First-principles data

Li2SnS3 (Imm2) by PET-MAD-S 1.6 (machine-learned potential) → shear modulus (Hill average) 15.00 GPa, Young's modulus (Hill average) 39.28 GPa, Poisson's ratio (Hill average) 0.310, longitudinal speed of sound in a polycrystal 4.361 km/s, transverse speed of sound in a polycrystal 2.290 km/s, elastic Debye temperature 271.6 K